When LuLaRu6Si4 (P6/mmm) (pressurized to 1.5 GPa) is calculated with DFT-PBE, the DOS near EF (about ±0.4 eV) is 0.846 states/eV per atom. We ran DFT (LDA) on TlCd (P4/mmm) and found that its DOS near EF (about ±0.4 eV) is 0.393 states/eV per atom, its ħω_p (directional average) is 9.771 eV, its Drude ħω_p (ab-plane component) is 9.777 eV, its Drude plasma frequency for light polarized along c is 9.760 eV, its direction-averaged resistivity scaling figure of merit (ρ0λ) is 7.482 10⁻¹⁶ Ω m² and its in-plane ρλ product is 7.473 10⁻¹⁶ Ω m². When pyrite iridium ditelluride is calculated with DFT-PBE, the DOS near EF (about ±0.4 eV) is 0.671 states/eV per atom. We ran DFT-PBEsol on Ca3MnReS7 (I4mm) and found that its DOS near EF (about ±0.4 eV) is 0.444 states/eV per atom, its spin polarization around the Fermi energy is 18.06 % and its largest on-site spin moment is 3.069 μ_B. We ran DFT (LDA) on Fe3Co2Ni (P2/m) (ε_biax = +2% in the (100) plane, all other strains zero) and found that its DOS near EF (about ±0.4 eV) is 0.981 states/eV per atom, its spin polarization around the Fermi energy is -64.91 % and its largest on-site spin moment is 2.759 μ_B. We ran DFT-PBEsol on Si3As4 (I-43d) (remark: doubtful) and found that its DOS near EF (about ±0.4 eV) is 0.289 states/eV per atom. We ran DFT (LDA) on Ni4SiGe3 (Pmn21) (+3% uniaxial strain along [001]) and found that its DOS near EF (about ±0.4 eV) is 0.316 states/eV per atom and its uniaxial normal stress (compression negative) is 3.825 GPa. We ran DFT-PBE on PdNi6Cu2Sn3 (P-3m1) ((0001) biaxial strain, ε = -4.5%) and found that its DOS near EF (about ±0.4 eV) is 0.529 states/eV per atom. When NbCoAl (Amm2) (-1% [010] uniaxial strain) is calculated with DFT-PBEsol, the DOS near EF (about ±0.4 eV) is 0.947 states/eV per atom, the E_strained − E_unstrained is 1.422 meV per atom and the uniaxial normal stress (compression negative) is -3.155 GPa. We ran GFN1-xTB (tight binding) on SnSi5C4Ge2 (P3m1) (-1.5% [1-100] uniaxial strain) and found that its DOS near EF (about ±0.4 eV) is 0.168 states/eV per atom. When RePtS2Te2 (Imm2) is calculated with DFT-PBEsol, the DOS near EF (about ±0.4 eV) is 0.472 states/eV per atom. We ran DFT (LDA) on W3N8 (Cmmm) (+1% biaxial strain in the (100) plane) and found that its DOS near EF (about ±0.4 eV) is 0.792 states/eV per atom. We ran DFT-PBEsol on CaHf2W2S6 (P4/mmm) (constrained to the BaHf2W2S6 lattice) and found that its DOS near EF (about ±0.4 eV) is 0.308 states/eV per atom. We ran DFT-PBE on Hf2Zr4C3N3 (C2/m) (-2.4% biaxial strain in the (100) plane) and found that its DOS near EF (about ±0.4 eV) is 0.244 states/eV per atom, its E_strained − E_unstrained is 24.95 meV per atom and its half-trace of the in-plane stress tensor (compression negative) is -13.67 GPa. When Pb2FeNbO6 (Fm-3m) (without spin polarization) is calculated with RPBE (remark: doubtful), the DOS near EF (about ±0.4 eV) is 0.422 states/eV per atom. We ran DFT (r2SCAN) on NbMo7N8 (P3m1) (-3% [0001] uniaxial strain) and found that its DOS near EF (about ±0.4 eV) is 0.400 states/eV per atom. We ran DFT-PBE on TaTi2SnSe8 (P2/m) (remark: doubtful) and found that its DOS near EF (about ±0.4 eV) is 0.356 states/eV per atom. When AuAg2Cu2In7 (P2) is calculated with DFT (r2SCAN), the DOS near EF (about ±0.4 eV) is 0.348 states/eV per atom. We ran DFT (LDA) on Hf2Zr2Se5Te3 (Pm) ((100) biaxial strain, ε = -1.2%) and found that its DOS near EF (about ±0.4 eV) is 0.240 states/eV per atom. When CdMn3Te4 (P-3m1) ((10-10)-layered antiferromagnetic order) is calculated with DFT-PBE, the DOS near EF (about ±0.4 eV) is 0.341 states/eV per atom, the largest on-site spin moment is 4.121 μ_B and the total energy relative to the ferromagnetically initialized calculation is -73.89 meV per Mn atom. When KCd13 (Fm-3c) is calculated with revPBE+D3, the DOS near EF (about ±0.4 eV) is 0.234 states/eV per atom. We ran DFT-PBEsol on ZrSnSe4 (Imma) ((100) biaxial strain, ε = +2%) and found that its DOS near EF (about ±0.4 eV) is 0.315 states/eV per atom. We ran BLYP on Co5Ag6Ni (P3m1) and found that its DOS near EF (about ±0.4 eV) is 0.900 states/eV per atom, its spin polarization around the Fermi energy is -59.89 % and its largest on-site spin moment is 1.767 μ_B. When WMo3C4 (P6_3/mmc) ((0001) biaxial strain, ε = +2.4%) is calculated with DFT (r2SCAN), the DOS near EF (about ±0.4 eV) is 0.377 states/eV per atom, the E_strained − E_unstrained is 23.99 meV per atom and the half-trace of the in-plane stress tensor (compression negative) is 14.69 GPa. When HfNbO4 (P2_1) is calculated with DFT-PBE, the DOS near EF (about ±0.4 eV) is 0.469 states/eV per atom. We ran PW91 on RbFe2Bi2 (I4/mmm) ((001)-layered antiferromagnetic order) and found that its DOS near EF (about ±0.4 eV) is 0.529 states/eV per atom and its largest on-site spin moment is 2.408 μ_B. We ran DFT (r2SCAN) on HfMoN2 (P-3m1) (ordered, space group P-3m1, 25% unlike pairs) and found that its DOS near EF (about ±0.4 eV) is 0.388 states/eV per atom and its relative energy E_rel (reference: P3m1 ordering) is -10.07 meV per atom. We ran r2SCAN+rVV10 on Nb3W3C2N4 (Cm) (ε_biax = +2.25% in the (001) plane, all other strains zero) and found that its DOS near EF (about ±0.4 eV) is 0.160 states/eV per atom. We ran DFT-PBE on Ti2NbVSi8 (Pmm2) and found that its DOS near EF (about ±0.4 eV) is 0.442 states/eV per atom. We ran vdW-DF-C09 on LuFe6Ge3Si3 (P-6m2) (+1.6% uniaxial strain along [0001]) and found that its DOS near EF (about ±0.4 eV) is 0.800 states/eV per atom, its spin polarization around the Fermi energy is -42.13 % and its largest on-site spin moment is 1.280 μ_B. When AuCdGa4 (Pmn2_1) is calculated with revTPSS (remark: doubtful: the average over energy may be far from the value at the Fermi level itself, and can even change the other way), the DOS near EF (about ±0.4 eV) is 0.323 states/eV per atom. When WGeSi (Cm) is calculated with revTPSS, the DOS near EF (about ±0.4 eV) is 0.182 states/eV per atom.